| formula | symmetry | functional | lattice constant b [Å] | cell angle β [degrees] |
|---|---|---|---|---|
| WAl4 | Cm | DFT-PBEsol | 17.683 | 99.95 |